DFT results

| crystal | symmetry | system | method | remark | result |
|---|---|---|---|---|---|
| CdGaInO4 | R3m | fixed InGaZnO4 cell | PET-MAD-S 1.6 (machine-learned potential) | without LO-TO splitting | highest phonon wavenumber at q = 0 (without LO–TO splitting) 733 cm^-1 |
| WNi2Ag | P4/mmm | - | PBEsol+DMFT | - | max. long-lived d moment (PM state) 0.056 Bohr magnetons; largest instantaneous d-shell moment m_inst 1.032 Bohr magnetons; quasiparticle mass enhancement 1/Z 1.258 |
| CK2N2 | C2/m | - | SCAN+rVV10 | - | volume 17.5 Å^3/atom |
| F2SeSr2 | I4/mmm | - | MS-PBEl | - | formation enthalpy -3.10 eV atom⁻¹ |